Q: What does r²SCAN give for the (0001) surface of Sc₂Co₃Al (P6₃/mmc, hexagonal)?
A: The surface formation energy is 1.92 J m⁻².

Q: What does r²SCAN+rVV10 give for the (001) surface of In₃₁Bi₂₉O (P1, triclinic)?
A: The surface formation energy is 0.32 J m⁻².